First-principles data

| crystal | symmetry | theory | heat of formation [eV per atom] |
|---|---|---|---|
| tetragonal LaFeSb2 | No. 129 | r²SCAN | -0.69 |
| Lu3RhO6 | P21/c | r2SCAN+rVV10 | -3.11 |